Calculated properties

With GGA-PBEsol, we obtain for the Hf-Pd compound Hf$_{2}$Pd [No. 139] a bulk modulus of 150 GPa.
Calculations on InAl$_{2}$B$_{2}$N$_{5}$ [No. 44] with PET-OMat-S (machine-learned potential) yield a bulk modulus of 215 GPa.
With PET-OMAD-S+D3(BJ) (machine-learned potential), we obtain for magnesium thallium selenide (MgTl$_{2}$Se$_{4}$) [No. 166] a bulk modulus of 40 GPa.
Calculations on Zr$_{2}$Mo$_{2}$CN [No. 10] with GGA-PBEsol yield a bulk modulus of 212 GPa.
With r²SCAN, we obtain for calcium indium phosphide (CaIn$_{2}$P$_{2}$) [No. 166] a bulk modulus of 60 GPa.
With GGA-PBEsol, we obtain for Ir2O3 [R-3c] a bulk modulus of 271 GPa.
Calculations on GdSiO [No. 12] with GGA-PBEsol yield a bulk modulus of 107 GPa.
With GGA-PBEsol, we obtain for tantalum vanadium boride (TaVB$_{4}$) [No. 71] a bulk modulus of 306 GPa.
Calculations on the Ta-Cr-Ru compound Ta$_{2}$CrRu [No. 225] with r²SCAN yield a bulk modulus of 260 GPa.
Calculations on ordered Mg$_{0.75}$Hg$_{0.25}$O [No. 44] with GGA-PBEsol yield a bulk modulus of 122 GPa.
Calculations on ordered Mg$_{0.5}$Zn$_{0.5}$Ag [No. 225] with GGA-PBEsol yield a bulk modulus of 92 GPa.
With GGA-PBEsol, we obtain for Ga$_{5}$P$_{2}$AsBi$_{2}$ [No. 5] a bulk modulus of 60 GPa.
Calculations on Ra3Sr2CaSe3Te3 [Cm] with PET-MAD-S 1.6 (machine-learned potential) yield a bulk modulus of 34 GPa.
Calculations on the Mg-Y-Cu-Zn compound MgYCuZn [No. 216] with GGA-PBEsol yield a bulk modulus of 72 GPa.
With GGA-PBEsol, we obtain for Mn2Co3Ga [Cmmm] a bulk modulus of 222 GPa.
With GGA-PBEsol, we obtain for Au2Ga2Sn [P-3m1] a bulk modulus of 79 GPa.
Calculations on LiBaSrO6I [R3] with r²SCAN (remark: doubtful: the cell is unstable against strain in DFT) yield a bulk modulus of 92 GPa.
With PET-MAD-S 1.6 (machine-learned potential), we obtain for potassium lead bromide (K$_{2}$PbBr$_{4}$) [No. 12] a bulk modulus of 15 GPa.
With MACE-MPA-0 (machine-learned potential), we obtain for the Mg-Ga compound MgGa$_{4}$ [No. 87] a bulk modulus of 45 GPa.
Calculations on Li$_{2}$SnGeBr$_{6}$ [No. 146] with GGA-PBEsol yield a bulk modulus of 17 GPa.
With GGA-PBEsol, we obtain for lithium magnesium zinc arsenide (Li$_{2}$MgZnAs$_{2}$) [No. 115] a bulk modulus of 54 GPa.
With MACE-MPA-0 (machine-learned potential), we obtain for EuSb2O4I [P4/mmm] a bulk modulus of 77 GPa.
Calculations on copper nickel tin antimonide (Cu$_{2}$Ni$_{4}$Sn$_{3}$Sb$_{3}$) [No. 155] with PET-OMat-S (machine-learned potential) yield a bulk modulus of 104 GPa.
Calculations on ZrAlGa2 [P4/mmm] with HSE yield a bulk modulus of 103 GPa.